Computed values

* tetragonal scandium indium nitride ScInN2 (P4/nmm, tetragonal): SOGGA11 hole mass (harmonic mean over directions) 0.530 m_e, shear modulus (Hill average) 131.7 GPa, Young's modulus (Hill average) 323.2 GPa, elastic constant C11 385.0 GPa, elastic constant C12 81.33 GPa
* tetragonal Ba2ScO3Cl (P4/nmm, tetragonal): LMBJ hole mass (harmonic mean over directions) 2.598 m_e
* LiNaAg2I4 (I-42m): MS-B86bl hole mass (harmonic mean over directions) 0.793 m_e
* Sr3Al2O6 (I4/mmm): PBEsol hole mass (harmonic mean over directions) 1.048 m_e, shear modulus (Hill average) 74.13 GPa, Young's modulus (Hill average) 187.2 GPa, elastic constant C11 207.5 GPa, elastic constant C12 140.3 GPa
* tetragonal sodium lithium nitride NaLi2N (I-4m2, tetragonal): r2SCAN hole mass (harmonic mean over directions) 1.875 m_e
* Pb2Sn2ZnTe5 (P3m1): PBEsol hole mass (harmonic mean over directions) 0.292 m_e, shear modulus (Hill average) 20.73 GPa, Young's modulus (Hill average) 53.07 GPa, Poisson's ratio (Hill average) 0.280, longitudinal speed of sound in a polycrystal 3.102 km/s
* monoclinic P2SSe2 (C2/m, monoclinic): LDA (remark: doubtful: it relaxed to a cell whose proportions differ from the given one's by over 8%) hole mass (harmonic mean over directions) 0.327 m_e, shear modulus (Hill average) 37.66 GPa, Young's modulus (Hill average) 87.78 GPa, Poisson's ratio (Hill average) 0.165
* hexagonal francium lutetium sulfide FrLuS2 (P6_3/mmc, hexagonal): r2SCAN hole mass (harmonic mean over directions) 0.684 m_e
* BaMg2S3 (P-3m1): PBEsol hole mass (harmonic mean over directions) 0.429 m_e, shear modulus (Hill average) 33.82 GPa, Young's modulus (Hill average) 86.01 GPa, elastic constant C11 97.45 GPa, elastic constant C12 42.81 GPa
* rhombohedral Zn7S2Se3Te2 (R3m, rhombohedral): r2SCAN hole mass (harmonic mean over directions) 0.311 m_e
* rhombohedral cadmium beryllium sulfide CdBe6S7 (R3m, rhombohedral): PBEsol hole mass (harmonic mean over directions) 0.715 m_e, shear modulus (Hill average) 51.75 GPa, Young's modulus (Hill average) 129.9 GPa, elastic constant C11 161.3 GPa, elastic constant C12 49.21 GPa
* KLaSn2O6 (Imm2): r2SCAN+D3(BJ) hole mass (harmonic mean over directions) 1.635 m_e